PBE+U predicts that cesium manganese triiodide (CsMnI₃) (P6₃/mmc, no. 194) (-3.6% (0001) biaxial strain, out-of-plane dimension fixed) has a magnetization M of 0.00 μB per atom.
GGA-PBE gives a sheet of ordered W₀.₅Mo₀.₅O₃ (-0.75% in-plane biaxial strain) (remark: doubtful) an ionization potential (IP) of 8.13 eV.
GGA-PBE predicts that WN (F-43m) has an electronic density of states near the Fermi level (within about 0.2 eV) of 0.924 states/eV per atom and a mean carrier speed at the Fermi energy of 4.796 10⁵ m/s.
GGA-PBE predicts that Ge₁₃C₃ (Cm, no. 8) has a mass density of 5.268 g/cm^3, a nearest-neighbor distance averaged over all atoms of 2.231 Å, a cell parameter a of 24.96 Å, a length of lattice vector b of 3.773 Å, a c-axis lattice parameter of 6.589 Å and a cell angle beta (conventional cell) of 95.12 degrees.
PBE+U+D4 gives Rb₂AuCuO₂ (C2/m, no. 12) a bulk modulus K of 21 GPa.
PBE+D3(BJ) predicts that Ga2NP (P-6m2) has a mass density of 3.900 g/cm^3, a nearest-neighbor distance averaged over all atoms of 2.094 Å, a cell parameter a of 3.627 Å, a c-axis lattice parameter of 6.892 Å and an average Ga-site bond length (3 nearest neighbors) of 2.094 Å.
GGA-PBE predicts that HfZr₃CN₃ (R3m, no. 160) (ε_biax = +1.2% in the (0001) plane) has an εzz (z normal to the (0001) plane) of -0.843 %.
GGA-PBE gives WCrO₆ (P4mm, no. 99) (remark: without LO-TO splitting) a maximum zone-center phonon frequency (no LO-TO splitting) of 1020 cm-1.
GGA-PBEsol gives In₃NPAs (P3m1, no. 156) a Debye temperature ΘD from the average sound velocity of 255.4 K.
WC gives HfTi3O8 (Cm) (-3.6% biaxial strain in the (001) plane) (remark: doubtful) an average electron effective mass of 2.22 mₑ.
WC gives sodium cuprate(III) (NaCuO₂) (P4/mmm, no. 123) (remark: doubtful: it includes the strain energy of another functional's geometry) a ΔE (vs. Cmcm phase) of 228.2 meV atom⁻¹.
GGA-PBE gives orthorhombic barium titanium oxide (-4.5% (010) biaxial strain, out-of-plane dimension fixed) a softest optical mode frequency at q = 0 (negative if unstable) of 163.7 cm-1, an average high-frequency dielectric constant of 6.033 and a long-wavelength refractive index n∞ averaged over polarisation directions of 2.456. In the lab, unstrained BaTiO3 (P4mm) shows an electronic permittivity of 5.8 (from n squared). In the lab, unstrained BaTiO3 (orthorhombic, Amm2) shows a refractive index of 2.395 (at 589 nm, least principal value).
GGA-PBEsol gives SnSi₅C₆ (P3m1, no. 156) a direction-averaged hole mass mh (harmonic mean) of 0.611 mₑ.
GGA-PBE gives DyCr₂Mn₄Ge₆ (Cmm2, no. 35) a ΔHf of -0.26 eV/atom.
LDA gives WReS₂Se₂ (P6̄m2, no. 187) (ε_biax = +1.6% in the (112̄0) plane) an electronic density of states near the Fermi level (within about 0.2 eV) of 0.392 states/eV per atom.
GGA-PBE predicts that NiCu₂ (Fm3̄m, no. 225) (remark: doubtful: differences from other cells or methods may come from unequal k-meshes, smearings or other settings; without LO-TO splitting) has a maximum zone-center phonon frequency (no LO-TO splitting) of 252 cm-1.
GGA-PBEsol predicts that KBiRu2O6 (P4/mmm) has a ΔHf of -1.19 eV/atom.
r²SCAN gives MoSi2-type Hf2Cu (I4/mmm) a cell parameter a of 3.160 Å, a c-axis lattice parameter of 11.13 Å, a mass density of 12.56 g/cm^3, a nearest-neighbor distance averaged over all atoms of 2.830 Å, a minimum first-shell distance around Cu of 2.830 Å and a longest Cu–X distance (X = first-shell neighbor) of 3.160 Å. Experiment gives Hf2Cu (I4/mmm) a = 3.164, c = 11.153 Å (C11b).
Stillinger-Weber (force field) predicts that ordered CdS₀.₅Se₀.₅ (P3m1, no. 156) (ε_biax = +1.5% in the (112̄0) plane) has a softest optical mode frequency at q = 0 (negative if unstable) of 83.21 cm-1.
r²SCAN predicts that Si3GeN4SeO (P1) (-1.5% biaxial strain in the (100) plane) has a longest Se–X distance (X = first-shell neighbor) of 2.264 Å and an εzz (z normal to the (100) plane) of 0.518 %.
rigid-ion Morse (force field) gives brookite titanium(IV) oxide (Pbca, no. 61) (ε_biax = +1.2% in the (001) plane) a strain energy Es of 3.473 meV atom⁻¹ and a mean in-plane stress σ∥ (positive = tensile) of 4.348 GPa.
MACE-MPA-0 (machine-learned potential) gives Mn₃ZnO₄ (R3̄m, no. 166) a V/N of 11.4 Å^3/atom.
PBE+D3(BJ) predicts that CuInAsCl (R3m, no. 160) (same cell size and shape as CuGaAsCl) has a nearest-neighbor distance averaged over all atoms of 2.497 Å and an average In-site bond length (4 nearest neighbors) of 2.687 Å.
GGA-PBEsol gives Pb₃SnRu₂O₉ (P4/mmm, no. 123) (ε_biax = +3% in the (001) plane) an electronic density of states near the Fermi level (within about 0.4 eV) of 0.393 states/eV per atom, a spin polarization near the Fermi level of -2.39 %, a maximum spin magnetic moment on a single atom of 0.939 μB, a strain energy Es of 23.04 meV atom⁻¹ and a mean in-plane stress σ∥ (positive = tensile) of 9.250 GPa.
r²SCAN gives VPt3 (Pm-3m) (-1.5% biaxial strain in the (111) plane, other dimensions held) an electronic density of states near the Fermi level (within about 0.2 eV) of 0.918 states/eV per atom, a spin polarization near the Fermi level of 60.76 % and a maximum spin magnetic moment on a single atom of 1.672 μB. When unstrained VPt3 (phase not stated) is measured, the ordered moment is 1 μB (for V, 1.7 K, atomically ordered).
r²SCAN gives B2 TiCo a magnetization M of 0.43 μB per atom.
PET-OMAD-S (machine-learned potential) predicts that Nb2AsP (Cm) (+1.6% uniaxial strain along [100]) has a strain energy Es of 2.094 meV atom⁻¹ and a σ_uniaxial (tensile > 0) of 2.497 GPa.
GGA-PBE gives Fe₃Co₂Ni (Cmmm, no. 65) a V/N of 11.5 Å^3/atom.
GGA-PBE predicts that a sheet of MgSiS₃ (remark: doubtful: it includes the strain energy of another functional's geometry) has a ΔHf of -0.57 eV/atom.
GW (G0W0 from PBE) gives tin(IV) oxide (SnO₂) (Fd3̄m, no. 227) a calculated minimum vertical band gap of 3.904 eV. Experimentally, SnO2 (rutile, P42/mnm) has a band gap of 3.5 eV.
PBE+D3(BJ) gives GeSSe (P3̄m1, no. 164) a second-order elastic constant C33 of 33.97 GPa, a second-order elastic constant C44 of 10.59 GPa and a Poisson's ratio (Hill) of 0.275.
PET-MAD-S 1.6 (machine-learned potential) gives Ba₄BiAsSb₂O₁₂ (I4/mmm, no. 139) (+2% axial strain in the [001] direction) a V/N of 15.1 Å^3/atom.